DFT results

Mn2Pd4SiGe [Amm2], spins ferromagnetic / PBEsol / density of states within about 0.4 eV of the Fermi energy: 0.442 states/eV per atom / spin polarization near E_F: -23.61 % / largest atomic spin magnetic moment: 3.799 μB